Computed values

wurtzite aluminum nitride, Zr–S defect pair (Zr_Al–S_N), charge 0, spin 1, about C3v symmetry, nucleus: Al with 4 N at 1.87 to 1.96 Å, 2.76 Å from the atom with the most spin, mean of 3 alike; DD-PBE0 on HSE06 geometries; ²⁷Al CQ: -4.07 MHz; local spin population from Voronoi analysis: 0.049 electrons